Pb3S2Se (space group P4/mmm) by HSE06 (remark: doubtful: it includes the strain energy of another functional's geometry) -> E_f -0.6 eV per atom
PoSe2 (space group P-1) by r2SCANh -> calculated bandgap energy 1.1 eV